α-quartz SiO2(0001) with 9.7 geminal silanols per nm², etch step (*O)2SiF(OH) + HF(g) + H2O(g) → (*O)SiF2(OH) + *OH + H2O(g) (HF breaking the Si-O back bond, with H2O as the proton's relay), 1.44 nm² cell
functional: HSE06-D3(BJ)//r²SCAN+rVV10
remark: r2SCAN+rVV10 missed its lab check on barriers; a higher saddle may lie on the way; the saddle covers only a later part of the step
intrinsic activation energy (relative to the adsorbed reactant): 1.46 eV
energy of the transition state relative to the isolated reactants: 0.51 eV

Si(100) 2×1 with both atoms of every dimer bearing one F, etch step (*Si)SiF3 + *Si-F → *Si + *Si + SiF4(g) (SiF4 leaving, with a neighbour's F; once the site has reacted with 2 F2), periodic surface cell, 1.18 nm² in area
functional: r²SCAN+rVV10
remark: this method missed its lab check on barriers
forward activation energy: 1.50 eV
reverse barrier from the adsorbed products: 1.01 eV